DFT results

Compound  Symmetry  Case  Theory  Result
(20$\bar{2}$1)-oriented LaPd$_5$ surface  P6/mmm, no. 191  -  r²SCAN  work function 4.1 eV
ordered Hf$_{0.875}$Ti$_{0.125}$SnO$_4$  Fmmm, no. 69  -  r²SCANh  formation energy -2.8 eV per atom
double perovskite tricalcium tellurate  -  -  DD-r²SCANH with spin-orbit coupling  excess of the least direct gap over the band gap by DD-r2SCANH 0.30 eV
(0001)-oriented Zr$_2$Fe$_3$Al surface  P6$_3$/mmc, no. 194  slab: large  RPBE  adsorption energy of F by RPBE -1.654 eV